First-principles data

ωB97X-D3(BJ) predicts that the gas-phase abstraction reaction of H atoms with CoH(PF3)4 to give Co(PF3)4 and H2 has a Hirshfeld charge on the Co in the first product of -0.24 e, a H-H distance (new bond in the second product) of 0.76 Å and a H-H Mayer bond order (new bond in the second product) of 1.00.